DFT results

1. yttrium platinum silicide (Y2PtSi) in #11, (001) surface, film thickness 21.9 Å: HSE06 calculated VBM–CBM gap 0.00 eV
2. scandium sulfide (Sc2S3) in #15, neutral scandium vacancy (V(Sc)) (site 1 of 2), supercell of 30 atoms: WC (remark: doubtful: the moment doesn't fit the electron count, so bands are partly filled on this k-mesh) M_tot per cell 1.74 μB, highest spin moment of any atom 0.280 μB
3. intermetallic TaW(010) surface in #2, film thickness 10.5 Å: LDA WF 4.43 eV
4. wurtzite-stannite Cu2HgSiS4, tin at the silicon position (Sn(Si)), substituted fraction x = 1/4: HSE06 substitutional energy 1.13 eV